Calculated properties

Q: What does WC give for the (1 0 0) B19 IrW surface (6.7 Å thick film)?
A: The work function is 5.21 eV.

Task: estimate the DFT-PBE result for the (1 1 0) Ti2Zr2HfN5 surface (I4/mmm) (8.9 Å thick film).
Answer: work function 2.30 eV

Q: What does DFT-r2SCAN give for the (11-20) TaHf surface (R-3m) (6.1 Å thick film)?
A: The work function is 3.28 eV.

Task: estimate the DFT-PBEsol result for the (0 0 1) NbTi4N5 surface (Immm) (22.6 Å thick film).
Answer: work function 3.08 eV